Computed values

CH3C(CH)O_ads on molybdenum (110)
functional: rev-vdW-DF2
shortest interfacial C–Mo bond, adsorbate C to surface Mo: 2.15 angstrom
shortest interfacial O–Mo bond, adsorbate O to surface Mo: 2.06 angstrom
longest carbon-hydrogen bond length in the adsorbate: 1.11 angstrom
d_max(C-C) within the adsorbate: 1.50 angstrom
d(C–O) in the adsorbate: 1.41 angstrom